PET-OMat-S (machine-learned potential) predicts that Sc3IrGaAl2SnGe [Ima2] has a Hill shear modulus of 52.27 GPa, a Hill-averaged Young's modulus of 131.8 GPa, a polycrystalline Poisson's ratio ν (Hill average) of 0.261, a longitudinal wave velocity of the polycrystalline aggregate of 5.066 km/s, an isotropic aggregate V_S of 2.880 km/s and an elastic-constant Debye temperature T_D of 358.5 K.

DFT-PBEsol gives Pb2SnS3 [Pmmn] a Hill shear modulus of 28.93 GPa, a Hill-averaged Young's modulus of 73.54 GPa, a structural energy difference relative to the Immm form of 1.46 meV/atom, a polycrystalline Poisson's ratio ν (Hill average) of 0.271, a longitudinal wave velocity of the polycrystalline aggregate of 3.640 km/s and an isotropic aggregate V_S of 2.040 km/s.

DFT (r2SCAN) predicts that Cs2NaInBr6 [Fm-3m] has a Hill shear modulus of 10.74 GPa, a Hill-averaged Young's modulus of 27.10 GPa, an elastic constant C11 of 37.24 GPa, an elastic constant C12 of 9.79 GPa and an elastic constant C44 of 9.11 GPa.

SevenNet-l3i5 (machine-learned potential) gives Ti2Nb2CoAl7 [Imm2] a Hill shear modulus of 47.18 GPa, a Hill-averaged Young's modulus of 126.2 GPa, a polycrystalline Poisson's ratio ν (Hill average) of 0.338, a longitudinal wave velocity of the polycrystalline aggregate of 6.370 km/s, an isotropic aggregate V_S of 3.152 km/s and an elastic-constant Debye temperature T_D of 423.1 K.

EAM (force field) gives W2FePt9 [P4/mmm] a Hill shear modulus of 48.34 GPa, a Hill-averaged Young's modulus of 135.6 GPa, an elastic constant C11 of 284.3 GPa, an elastic constant C12 of 221.7 GPa, an elastic constant C13 of 207.9 GPa and an elastic constant C33 of 252.0 GPa.

MACE-MPA-0 (machine-learned potential) gives TaCoIr [P63/mmc] a Hill shear modulus of 133.1 GPa, a Hill-averaged Young's modulus of 350.6 GPa, a polycrystalline Poisson's ratio ν (Hill average) of 0.317, a longitudinal wave velocity of the polycrystalline aggregate of 5.401 km/s, an isotropic aggregate V_S of 2.795 km/s and an elastic-constant Debye temperature T_D of 386.1 K.

rev-vdW-DF2 predicts that Sn2TiS6 [P-31m] has a Hill shear modulus of 19.66 GPa, a Hill-averaged Young's modulus of 49.59 GPa, an elastic constant C11 of 111.0 GPa, an elastic constant C12 of 34.85 GPa, an elastic constant C13 of 16.20 GPa and an elastic constant C33 of 28.67 GPa.

PET-OMat-S (machine-learned potential) gives Sc3TiSn2N2 [P3m1] a Hill shear modulus of 76.56 GPa, a Hill-averaged Young's modulus of 186.8 GPa, an elastic constant C11 of 210.9 GPa, an elastic constant C12 of 68.82 GPa, an elastic constant C13 of 53.85 GPa and an elastic constant C33 of 227.0 GPa.

PET-OMAD-S (machine-learned potential) gives CdC2N2S2 [C2/c] a Hill shear modulus of 5.47 GPa, a Hill-averaged Young's modulus of 13.85 GPa, a polycrystalline Poisson's ratio ν (Hill average) of 0.267, a longitudinal wave velocity of the polycrystalline aggregate of 2.441 km/s, an isotropic aggregate V_S of 1.377 km/s and an elastic-constant Debye temperature T_D of 171.5 K.

DFT-PBEsol predicts that Hf2SiGeO8 [I-4m2] has a Hill shear modulus of 100.3 GPa, a Hill-averaged Young's modulus of 262.1 GPa, an elastic constant C11 of 408.9 GPa, an elastic constant C12 of 81.20 GPa and an elastic constant C13 of 148.8 GPa.

PET-MAD-S 1.6 (machine-learned potential) gives Ca3La3As2PS3 [Cm] a Hill shear modulus of 37.16 GPa, a Hill-averaged Young's modulus of 91.01 GPa, a polycrystalline Poisson's ratio ν (Hill average) of 0.225, a longitudinal wave velocity of the polycrystalline aggregate of 4.964 km/s, an isotropic aggregate V_S of 2.958 km/s and an elastic-constant Debye temperature T_D of 326.9 K.

MACE-MPA-0 (machine-learned potential) predicts that In5SnAsP2Te [P1] has a Hill shear modulus of 17.87 GPa, a Hill-averaged Young's modulus of 47.53 GPa, a polycrystalline Poisson's ratio ν (Hill average) of 0.330, a longitudinal wave velocity of the polycrystalline aggregate of 3.684 km/s, an isotropic aggregate V_S of 1.857 km/s and an elastic-constant Debye temperature T_D of 198.0 K.

hybrid DFT (HSE06) predicts that Ag2SiTe3 [Imm2] has a Hill shear modulus of 14.62 GPa, a Hill-averaged Young's modulus of 39.35 GPa, a polycrystalline Poisson's ratio ν (Hill average) of 0.345, a longitudinal wave velocity of the polycrystalline aggregate of 3.306 km/s, an isotropic aggregate V_S of 1.607 km/s and an elastic-constant Debye temperature T_D of 171.8 K.

SevenNet-l3i5 (machine-learned potential) predicts that Lu5Se4P [I4/mmm] has a Hill shear modulus of 31.58 GPa, a Hill-averaged Young's modulus of 84.21 GPa, an elastic constant C11 of 129.7 GPa, an elastic constant C12 of 90.91 GPa, an elastic constant C13 of 43.71 GPa and an elastic constant C33 of 145.8 GPa.

SevenNet-l3i5 (machine-learned potential) predicts that Ac2SeTeH2 [P-3m1] has a Hill shear modulus of 28.08 GPa, a Hill-averaged Young's modulus of 71.14 GPa, an elastic constant C11 of 84.82 GPa, an elastic constant C12 of 32.78 GPa, an elastic constant C13 of 29.61 GPa and an elastic constant C33 of 105.4 GPa.

DFT (r2SCAN) gives CuAgSbO3 [Pc] a Hill shear modulus of 23.54 GPa, a Hill-averaged Young's modulus of 64.43 GPa, a polycrystalline Poisson's ratio ν (Hill average) of 0.368, a longitudinal wave velocity of the polycrystalline aggregate of 4.014 km/s and an isotropic aggregate V_S of 1.832 km/s.

MACE-MPA-0 (machine-learned potential) predicts that Y4PdCu2Zn [R-3m] has a Hill shear modulus of 33.34 GPa, a Hill-averaged Young's modulus of 86.12 GPa, an elastic constant C11 of 114.1 GPa, an elastic constant C12 of 47.22 GPa, an elastic constant C13 of 44.72 GPa and an elastic constant C33 of 118.6 GPa.

PET-OMAD-S (machine-learned potential) gives Nb6MoRu [I4/mmm] a Hill shear modulus of 54.57 GPa, a Hill-averaged Young's modulus of 148.7 GPa, an elastic constant C11 of 251.5 GPa, an elastic constant C12 of 167.8 GPa, an elastic constant C13 of 124.3 GPa and an elastic constant C33 of 281.0 GPa.

EAM (force field) gives Ag5Cu3 [I4mm] a Hill shear modulus of 33.22 GPa, a Hill-averaged Young's modulus of 90.93 GPa, an elastic constant C11 of 144.1 GPa, an elastic constant C12 of 99.42 GPa, an elastic constant C13 of 105.9 GPa and an elastic constant C33 of 129.6 GPa.

MACE-MPA-0 (machine-learned potential) gives TiRhCu2 [I4/mmm] a Hill shear modulus of 69.97 GPa, a Hill-averaged Young's modulus of 186.9 GPa, an elastic constant C11 of 248.1 GPa, an elastic constant C12 of 200.0 GPa, an elastic constant C13 of 138.8 GPa and an elastic constant C33 of 256.6 GPa.

PET-OMat-S (machine-learned potential) predicts that MgCd2Cu2O5 [Cm] (remark: not the ground state) has a Hill shear modulus of 28.66 GPa, a Hill-averaged Young's modulus of 78.52 GPa, a polycrystalline Poisson's ratio ν (Hill average) of 0.370, a longitudinal wave velocity of the polycrystalline aggregate of 4.883 km/s, an isotropic aggregate V_S of 2.220 km/s and an elastic-constant Debye temperature T_D of 316.7 K.

PET-OMat-S (machine-learned potential) gives BaSiS3 [C2/m] a Hill shear modulus of 11.93 GPa, a Hill-averaged Young's modulus of 31.33 GPa, a polycrystalline Poisson's ratio ν (Hill average) of 0.313, a longitudinal wave velocity of the polycrystalline aggregate of 3.641 km/s, an isotropic aggregate V_S of 1.900 km/s and an elastic-constant Debye temperature T_D of 212.8 K.

MACE-MPA-0 (machine-learned potential) predicts that Lu2Si2Se7 [C2/m] has a Hill shear modulus of 19.95 GPa, a Hill-averaged Young's modulus of 52.23 GPa, a polycrystalline Poisson's ratio ν (Hill average) of 0.309, a longitudinal wave velocity of the polycrystalline aggregate of 3.769 km/s, an isotropic aggregate V_S of 1.980 km/s and an elastic-constant Debye temperature T_D of 215.9 K.

PET-OMat-S (machine-learned potential) gives Ag3TaSSe3 [R3m] a Hill shear modulus of 10.47 GPa, a Hill-averaged Young's modulus of 26.98 GPa, an elastic constant C11 of 33.70 GPa, an elastic constant C12 of 12.73 GPa, an elastic constant C13 of 16.44 GPa and an elastic constant C33 of 33.04 GPa.

EAM (force field) gives Mg2ZrAu [I4/mmm] (remark: doubtful: it relaxed to a cell whose proportions differ from the given one's by over 8%) a Hill shear modulus of 23.27 GPa, a Hill-averaged Young's modulus of 64.41 GPa, an elastic constant C11 of 155.3 GPa, an elastic constant C12 of 43.59 GPa, an elastic constant C13 of 89.09 GPa and an elastic constant C33 of 92.02 GPa.

DFT-PBEsol predicts that CrTiNbN3 [I4mm] (remark: not the ground state) has a Hill shear modulus of 147.1 GPa, a Hill-averaged Young's modulus of 377.2 GPa, an elastic constant C11 of 490.4 GPa, an elastic constant C12 of 237.7 GPa, an elastic constant C13 of 136.1 GPa and an elastic constant C33 of 594.1 GPa.

SevenNet-0 (machine-learned potential) gives Hf3Co2Ag3 [P-62m] a Hill shear modulus of 27.66 GPa, a Hill-averaged Young's modulus of 76.70 GPa, an elastic constant C11 of 138.6 GPa, an elastic constant C12 of 93.73 GPa, an elastic constant C13 of 100.6 GPa and an elastic constant C33 of 151.0 GPa.

MACE-MPA-0 (machine-learned potential) predicts that NiIr7 [I4/mmm] has a Hill shear modulus of 189.8 GPa, a Hill-averaged Young's modulus of 489.7 GPa, an elastic constant C11 of 601.3 GPa, an elastic constant C12 of 292.8 GPa, an elastic constant C13 of 280.7 GPa and an elastic constant C33 of 588.3 GPa.

PET-OMat-S (machine-learned potential) gives Ta2Mn3Al [P4/mmm] a Hill shear modulus of 90.35 GPa, a Hill-averaged Young's modulus of 232.9 GPa, an elastic constant C11 of 308.4 GPa, an elastic constant C12 of 122.0 GPa, an elastic constant C13 of 117.5 GPa and an elastic constant C33 of 322.1 GPa.

DFT-PBEsol predicts that BaReF6 [R-3m] has a Hill shear modulus of 22.32 GPa, a Hill-averaged Young's modulus of 58.97 GPa, an elastic constant C11 of 82.49 GPa, an elastic constant C12 of 41.32 GPa, an elastic constant C13 of 33.99 GPa and an elastic constant C33 of 112.4 GPa.

rev-vdW-DF2 predicts that rock-salt ZnO has a Hill shear modulus of 66.44 GPa, a Hill-averaged Young's modulus of 176.8 GPa and a polycrystalline Poisson's ratio ν (Hill average) of 0.331. Experimentally, ZnO (P63mc) has a Young's modulus of 127 GPa and a Poisson's ratio of 0.36 (polycrystal, 298 K). Experimentally, ZnO (hexagonal, P63mc) has a shear modulus of 45 GPa (293 K, polycrystal average from single-crystal data).

MACE-MPA-0 (machine-learned potential) predicts that MnCo3Ga2 [P-3m1] has a Hill shear modulus of 88.78 GPa, a Hill-averaged Young's modulus of 227.4 GPa, an elastic constant C11 of 322.2 GPa, an elastic constant C12 of 113.5 GPa, an elastic constant C13 of 84.91 GPa and an elastic constant C33 of 344.4 GPa.